Simulation summary

[r2SCAN meta-GGA] Ge2Rh3Sr in Imma, #74: formation energy = -0.76 eV per atom
[r2SCANh] CsSH (cesium hydrosulfide) in I4/m, #87: calculated band gap = 4.55 eV
[GGA-PBEsol] Al3GaNb2Zr3 in P63/mcm, #193: magnetic moment = 0.00 μB per atom
[GGA-PBE] BFO4S in Cc, #9: magnetic moment = 0.00 μB per atom
[r2SCAN meta-GGA] AlLiO4Si in Imma, #74: density = 3.49 g/cm³, energy above competing phases = 103 meV/atom, cohesive energy = 5.97 eV/atom; vs measured: AlLiO4Si (low eucryptite): density = 2.63 g/cm³
[r2SCAN meta-GGA] F5NRb2W in Cm, #8: formation energy = -2.60 eV per atom
[r2SCAN meta-GGA] ordered MnCr2Se0.5S3.5 in R3m, #160: calculated least direct gap = 1.36 eV
[r2SCAN meta-GGA] CaAlSn in P63/mmc: density = 3.96 g/cm³, energy above competing phases = 8 meV/atom, cohesive energy = 3.47 eV/atom, states at Fermi level = 0.11 per eV per atom
[GGA-PBE] Ga5Nb in I4/mmm, #139: volume = 17.2 Å³ per atom
[r2SCAN+rVV10] Cs2(OH)Cl in P21/m: magnetic moment = 0.00 μB per atom
[PBEsol+DMFT at 600 K with a fixed double counting] FeGe2Y in Cmcm, #63, double counting: fixed, kelvin: 600: magnetic ions' share of the states at the poorer edge of the gap by DMFT, taken as 0 if there is no gap or a wide band sets it = 0.0 %
[r2SCAN meta-GGA] CaCuSi in P63/mmc, #194: largest atomic moment = 0.04 μB, magnetisation = 0.04 T, size of the spin polarisation at Fermi level = 46 %